First-principles data

C_S in free-standing monolayer 2H-MoS$_2$; dielectric-dependent range-separated hybrid r2SCAN (remark: a charge is only barely stable); most stable charge state for E$_F$ at midgap 0.00 e; most positive thermodynamically stable charge 1 e; stable charge state, min. -1 e
the gas-phase dissociation CCl3I → CCl2I + Cl; B2GP-PLYP-D3(BJ)//ωB97X-D3(BJ) (remark: not checked against measurements); bond cleavage energy at 0 K 2.79 eV
α-quartz silicon(IV) oxide, C$_{\mathrm{O}}$–F$_{\mathrm{i}}$, charge +1, C1 symmetry, atom: the defect's C, with 1 F and 2 Si as neighbours; r²SCAN; on-site force constant along the stiffest axis (all other atoms fixed) 51.5 eV/Å²; middle eigenvalue of the on-site force-constant matrix with all other atoms held fixed 34.3 eV/Å²; on-site IFC (softest axis, other atoms fixed) 11.0 eV/Å²
Pt in place of one Mo atom 4.0 Å below the stepped Mo(321) surface; rev-vdW-DF2 (remark: this method missed its lab check on pure metals); formation energy of substitutional Pt on the Mo site (referenced to the elemental solids) 0.27 eV
amorphous In-Ga-Zn oxide (In:Ga:Zn = 4:1:1), In atom (neighbours O at 2.10, 2.12, 2.14, 2.22, 2.26 and 2.28 Å; nearest metal Ga at 2.93 Å; 4.94 Å from the defect) at an O vacancy (charge +1; the missing O was bonded to 3 In and 1 Zn; nearest metals In at 2.0 Å, In at 2.3 Å, Zn at 2.4 Å, In at 2.4 Å and Zn at 3.2 Å); HSE06 on r2SCAN geometries (remark: not checked against measurements; a learned potential made the glass; it may ionize in a larger cell; this method's Ga and In couplings were 30 to 70% too small in two measured radicals; the isotropic part lacks core polarization; this form is never the stable one in HSE06); A$_{iso}$(¹¹⁵In) 91.0 MHz; ¹¹⁵In hyperfine coupling tensor principal component (smallest in magnitude) 89.0 MHz; second-strongest principal hyperfine coupling to the indium-115 nucleus 89.0 MHz; ¹¹⁵In hyperfine coupling tensor principal component (largest in magnitude) 96.0 MHz
indium gallium zinc oxide in P2/m, Zn$_{\mathrm{Ga}}$–Zn$_{\mathrm{Ga}}$, Ga and Zn ordered in rows, charge +1, spin 3/2, about Cs symmetry, nucleus: Ga with 5 O at 1.84 to 2.15 Å, 3.97 Å from the atom with the most spin, mean of 2 alike; HSE (remark: the isotropic part lacks core polarization); principal value of A(⁶⁹Ga) closest to zero -22.0 MHz; intermediate-magnitude principal value of the ⁶⁹Ga hyperfine tensor -22.9 MHz; principal value of A(⁶⁹Ga) with the greatest magnitude -23.4 MHz
gaseous NbO2(OH), name: hydroxodioxoniobium; B2GP-PLYP-D3(BJ)//ωB97X-D3(BJ) (remark: not checked against measurements); adiabatic ionisation potential (AIP) 10.26 eV; electron affinity (vertical) 1.71 eV; electron affinity (adiabatic) 1.92 eV; VDE (anion) 1.96 eV
tantalum heminitride in P$\bar{3}$1m, vacancy-mediated migration of Co, on Ta's site, paired with a vacancy of Ta; r²SCAN (remark: not checked against measurements); E$_b$(solute–vacancy), with E$_b$ > 0 for attraction 0.33 eV
gas-phase reaction ZrCl3(NMe2) → ZrCl3 + NMe2; a collision-limit estimate on ωB97M-V//PBE0-D3(BJ) (remark: not checked against measurements); log10 of an upper bound on the high-pressure rate constant in s⁻¹ at 200 °C -22.0; log10 of an upper bound on the high-pressure rate constant in s⁻¹ at 300 °C -14.9; log10 of an upper bound on the high-pressure rate constant in s⁻¹ at 400 °C -9.9
aqueous complex formation ([Ca(H$_2$O)$_9$]^2+ + C$_3$H$_2$O$_4$^2- = [Ca(C$_3$H$_2$O$_4$)(H$_2$O)$_7$] + 2 H$_2$O), ligand, in any protonation state: malonate; LC-ωPBE-D3(BJ)/SMD//B3LYP-D4 with no outer waters (remark: the same calculation in ωB97M-V/SMD missed its lab check; the method's mean absolute error on like measurements is 8.8 log units); log10 of the stability constant at 25 °C 10.6
the gas-phase reaction SnCl2 → SnCl + Cl; a collision-limit estimate on ωB97M(2)//PBE0-D3(BJ) (remark: not checked against measurements; spin-orbit coupling is treated only roughly); log10 of an upper bound on the high-pressure rate constant in s⁻¹ at 200 °C -26.1; log10 of an upper bound on the high-pressure rate constant in s⁻¹ at 300 °C -18.8; log10 of an upper bound on the high-pressure rate constant in s⁻¹ at 400 °C -13.6
the reaction RuO3* → RuO2* + O* on Ru(10-11); RPBE//rev-vdW-DF2 (remark: the top lies below the separated reactants or products); intrinsic activation energy of the surface step, from the adsorbed reactant -0.01 eV; transition-state energy referenced to the vapour-phase reactant -3.99 eV
the reaction Ti(N(CH3)2)2Cl2* + SiCl3* → Ti(N(CH3)2)2Cl* + SiCl4* on Si-terminated C54-TiSi2(111); r2SCAN+rVV10//rev-vdW-DF2 (remark: the same calculation in rev-vdW-DF2 missed its lab check; further bonds break past the saddle); transition-state energy relative to the separately adsorbed reactants 1.71 eV
the gas-phase dissociative electron attachment e⁻ + Mo(NtBu)2(NH2)2 → Mo(NtBu)2(NH2) + NH2⁻; PBE0-D3(BJ)//ωB97X-D3(BJ) (remark: not checked against measurements); thermochemical onset at 0 K 3.02 eV
gallium monoarsenide, Si$_{\mathrm{Ga}}$ defect, charge +1, no free-carrier scattering; PBEsol (partly with r2SCAN force constants) + T-matrix and Boltzmann transport (remark: the same calculation in r2SCAN missed its lab check on dopants that give free carriers; the defect's scattering is probably a little low); critical defect density n$_c$ for a 10% loss of lattice thermal conductivity (LTC) at room temperature 5.8e+19 cm⁻³
disordered RuO$_2$ layer on Ru(0001), with 3.8 OH per nm² (a model of ruthenium's native oxide), reaction RuO4 → RuO3* + O*, 1.57 nm² cell, gas at 10 Pa; transition-state theory on rev-vdW-DF2//r2SCAN+rVV10 (remark: this method missed its lab check on sticking probabilities; a structure isn't fully relaxed; includes a rearrangement of the surface; its electronic state is in doubt; one patch of a glass that a learned potential made; with estimated vibrations); log k (base 10, k in s⁻¹) for the surface reaction from the adsorbed state at 250 °C 6.4
alpha-gallia in R$\bar{3}$c, P$_{\mathrm{Ga}}$ defect; r²SCAN; number of unpaired electrons (q = +2) 0.0; number of unpaired electrons (q = +1) 1; number of unpaired electrons (q = 0) 0.0
fluorine-passivated α-Al$_2$O$_3$(0001) with 15.3 fluorine atoms per nm², reaction Al(NMe2)3* → Al vacancy + Al(NMe2)3(g) at a top Al atom (originally bonded to 3 O and 3 F), 1.37 nm² cell; rev-vdW-DF2//r2SCAN+rVV10 (remark: not checked against measurements; the last uptake includes an O atom's return to its site); etch product desorption energy 0.82 eV
Y$_3$WB$_7$ in Cmcm, r2SCAN structure, axes a < c < b; r2SCAN + Boltzmann transport with a constant mean free path (remark: this method missed its lab check; the bands' parts of the mean Hall coefficient nearly cancel, so unequal scattering could change even its sign); 295 K ordinary Hall coeff. (low field, B along a, − for electrons, + for holes) -25.2 ×10⁻¹⁰ m³/C; weak-field ordinary Hall coefficient at 295 K with the magnetic field along the b axis -53.5 ×10⁻¹⁰ m³/C; ordinary Hall resistivity per unit field ρ$_H$/B at 295 K for weak B along c (negative for electron-like conduction) -3.52 ×10⁻¹⁰ m³/C; low-field ordinary Hall constant at 295 K, averaged over field directions (positive if hole-like) -27.4 ×10⁻¹⁰ m³/C
Si-C bond breaking by HF$_2$⁻ in the water-solvated Si(OH)F$_2$-CH$_3$ cluster model of a low-permittivity organosilicate, 3 further explicit waters, etchant at 1 mol/L, an alternative to the lowest path found, associative path; ωB97M-V/C-PCM//B3LYP-D4 (remark: this method missed its lab check); activation free energy at 25 °C (largest rise from the reactants or any earlier minimum) 143.0 kJ/mol
Mo(110)/bcc-Ta(110) (coincidence interface, interfacial solute: Re), one solute atom per 0.63 nm², matched at 9:8 surface cells, rotated by 19.5°, Ta strained by 1.1% and 1.1%; GGA-PBEsol (remark: not checked against measurements; an idealized interface, with no sites tried inside the Ta; an atom of the conductor has entered the other material); ΔE$_{seg}$ for the most stable segregation site, bulk Mo substitutional reference (negative = attractive) -0.47 eV
gallium monophosphide, Ru$_{\mathrm{Ga}}$ defect; r2SCAN with HSE06 band edges (remark: a charge may not be stable); lowest charge state that is stable -2 e
aqueous cleavage of the Si-N bond of SiH-NH at a corner of the cage Si4(NH)6, whose other corners bear H (a cluster model of silicon nitride) by acid hydrolysis with H3O⁺, 3 further explicit waters, etchant at 1 mol/L, associative path; ωB97M-V/SMD//B3LYP-D4 (remark: this method missed its lab check; no saddle was found, so a constrained structure stands in for it); first transition-state free energy referenced to the reactants at infinite separation (silicon–oxygen bond formation, 25 °C) -2.7 kJ/mol
gaseous PtCl4, name: platinum tetrachloride; PBE0-D3(BJ)//ωB97X-D3(BJ) (remark: the singlet is spin-contaminated, so the true gap is probably about twice this); singlet energy relative to the triplet (without ZPE) 0.09 eV